First-principles data

At the DFT (r2SCAN) level, CaCu4Si2 [I4/mcm] shows a volume per atom of 15 Å^3/atom.
According to r2SCAN+rVV10, Rb2Pa2S5 [Cmce, no. 64] has a hole effective mass along the c axis of 3.1 m0 and a hole mass along the b-axis of 3.1 m0.